DFT results

ordered Ge0.125Si0.875C (No. 115) | TASK (remark: doubtful) | average electron effective mass: 0.31 m_e
SnHfO3 (R3m), -1.5% biaxial strain in the (0001) plane | DFT-HSE06 | theoretical band gap: 3.75 eV